Computed values

Q: What does r2SCAN+U give for monoclinic V2CrSbO8 [C2/m]?
A: The ρ is 5.42 g/cm^3 and the decomposition energy (negative if stable) is 11 meV atom⁻¹.

Q: What does PBEsol give for trigonal HfZnN2 [P3m1]?
A: The ρ is 9.50 g/cm^3.

Task: estimate the PBEsol result for monoclinic CdNi2Mg5Sm2 [C2/m].
Answer: ρ 5.20 g/cm^3 and total density of states (TDOS) at EF 0.54 per eV per atom

Task: estimate the r2SCAN result for tetragonal IrHf2B2 [P4/mbm].
Answer: ρ 14.77 g/cm^3, decomposition energy (negative if stable) 74 meV atom⁻¹, cohesion energy 7.43 eV atom⁻¹ and total density of states (TDOS) at EF 0.35 per eV per atom